Formula & Symmetry & System & Functional & Result \\
\hline
Au5PdSn2 & Pmm2, #25 & - & PBE & volume 19.1 Å^3/atom \\
wurtzite GaAs & P63mc & +1.5% uniaxial strain along [0001] & MACE-MPA-0+D3(BJ) (machine-learned potential) & lowest zone-center optical phonon frequency (negative if imaginary) 66.79 cm⁻¹ \\